| Formula | Space group | System | Theory | Density of states within about 0.4 eV of the Fermi level [states/eV per atom] |
|---|---|---|---|---|
| Sc4Pt3Ag | R-3m | neutral Pt vacancy (14-fold site), 32-atom cell | HSE06 | 0.461 |